DFT results

## triclinic HgAlBr₄ in P-1, No. 2
rev-vdW-DF2 results
enthalpy of formation: -1.1 eV per atom